First-principles data

β-Ga2O3 (C2/m) with Ta on 4.17% of the Ga sites (1.6×10²¹ cm⁻³) (periodic array of neutral dopants, site beside 6 O, at the undoped r2SCAN lattice, site symmetry m, no spin-orbit coupling) was studied in r²SCAN (remark: not checked against measurements), where its magnetic moment per dopant equals 1.02 μB, its magnetic moment on Ta equals 0.72 μB and its magnetic moment on Ta's neighbors equals 0.00 μB.

Within r2SCAN on r2SCAN+rVV10 geometries, 2H-MoSe2 (P63/mmc) with Br on 1% of the Se sites (3.2×10²⁰ cm⁻³) (bulk layered crystal, periodic array of neutral dopants, at the undoped r2SCAN+rVV10 lattice, no spin-orbit coupling) (remark: not checked against measurements) is found to have a magnetic moment per dopant of 0.37 μB, a magnetic moment on Br of 0.01 μB and a magnetic moment on Br's neighbors of 0.27 μB.

Ge-doped γ-InSe (space group R3m), 6.25% Ge on the In sublattice, 1.1×10²¹ cm⁻³ (bulk layered crystal, periodic array of neutral dopants, site beside 3 Se and 1 In (in its layer's upper half, along z), at the undoped r2SCAN+rVV10 lattice, site symmetry 3m, no spin-orbit coupling) was studied in TASK on r2SCAN+rVV10 geometries (remark: not checked against measurements; another form is close in energy, and other methods may prefer it; its carriers are neither clearly free nor bound), where its magnetic moment per dopant equals 0.58 μB, its magnetic moment on Ge equals 0.11 μB and its magnetic moment on Ge's neighbors equals 0.20 μB.

2H-stacked MoSe₂ (P63/mmc) in which fluorine substitutes for 2.08% of the selenium atoms (impurity density 6.7×10²⁰ cm⁻³) (bulk layered crystal, periodic array of neutral dopants, at the undoped r2SCAN+rVV10 lattice, site symmetry m, no spin-orbit coupling) was studied in LAK on r2SCAN+rVV10 geometries (remark: not checked against measurements; another form is close in energy, and other methods may prefer it), where its magnetic moment per dopant equals 1 μB, its magnetic moment on F equals 0.04 μB and its magnetic moment on F's neighbors equals 1.02 μB.

heavily doped Si (Fd-3m) with V substituting for 1.56% of the host atoms (7.7×10²⁰ cm⁻³) (periodic array of neutral dopants, at the undoped r2SCAN lattice, no spin-orbit coupling) was studied in r²SCAN (remark: not checked against measurements; its carriers are neither clearly free nor bound), where its magnetic moment per dopant equals 2.82 μB, its magnetic moment on V equals 2.13 μB and its magnetic moment on V's neighbors equals -0.06 μB.

Mg-doped 4H-SiC (P6₃mc, 1.56% of C sites substituted, 7.6×10²⁰ cm⁻³) (periodic array of neutral dopants, site beside 4 Si (hexagonal), at the undoped r2SCAN lattice, site symmetry m, no spin-orbit coupling) was studied in LAK on r2SCAN geometries (remark: not checked against measurements; another form is close in energy, and other methods may prefer it), where its magnetic moment per dopant equals 2 μB, its magnetic moment on Mg equals 0.10 μB and its magnetic moment on Mg's neighbors equals 0.57 μB.

Within LAK on r2SCAN+rVV10 geometries, 2H-MoTe₂:F (P63/mmc, 6.25% Te-site substitution, [F] = 1.6×10²¹ cm⁻³) (bulk layered crystal, periodic array of neutral dopants, at the undoped r2SCAN+rVV10 lattice, site symmetry 3m, no spin-orbit coupling) (remark: not checked against measurements; another form is close in energy, and other methods may prefer it) is found to have a magnetic moment per dopant of 1 μB, a magnetic moment on F of 0.00 μB and a magnetic moment on F's neighbors of 0.97 μB.

Within TASK on r2SCAN geometries, Zn₂SnO₄ (P₄₁₂₂) with substitutional Ce_Zn on 3.12% of Zn sites, 7.7×10²⁰ /cm³ (periodic array of neutral dopants, site beside 4 O, at the undoped r2SCAN lattice, no spin-orbit coupling) (remark: not checked against measurements; the relaxation didn't fully converge) is found to have a magnetic moment per dopant of 0.98 μB, a magnetic moment on Ce of 0.93 μB and a magnetic moment on Ce's neighbors of -0.04 μB.